crystal  method  remark  activation energy (E_a) relative to the adsorbed reactant state [eV]
SiHCH3* → CH3* + SiH* on Mo(110)  optB88-vdW//rev-vdW-DF2  the same calculation in rev-vdW-DF2 missed its lab check  1.06